Formula, System, Theory, Remark, In 1s XPS binding energy shift (initial-state approximation) referenced to the mean of all In sites in the defect-free film [eV], "In 1s BE shift (initial state only, same atom, defective minus pristine) [eV]"
amorphous In-Ga oxide (In:Ga = 1:1), "In atom (bonded to 6 O; 3.24 Å from the defect) at interstitial H (charge -1; as a hydroxyl; nearest metals Ga at 2.4 Å, In at 2.5 Å, In at 2.6 Å, Ga at 3.1 Å and In at 3.2 Å)", r²SCAN, "not checked against measurements; a learned potential made the glass; metals trap two of the electrons, and in HSE06 such forms are almost never as stable as charge +1; includes a lasting rearrangement of the glass; without the cell's charged background, about 0.2 eV higher per unit of positive charge; with the core hole its sign may differ", 0.19, 0.04
amorphous indium zinc oxide with an atomic In:Zn ratio of 1:5, "In atom (bonded to 5 O; 3.10 Å from the defect) at an O vacancy holding two H (charge +2; as one H on metal and a hydroxyl; the missing O was bonded to 4 Zn; nearest metals Zn at 1.7 Å, Zn at 2.0 Å, Zn at 2.2 Å, Zn at 2.6 Å and In at 3.1 Å)", r²SCAN, "not checked against measurements; a learned potential made the glass; includes a lasting rearrangement of the glass; without the cell's charged background, about 0.2 eV higher per unit of positive charge; with the core hole its sign may differ", -0.04, -0.34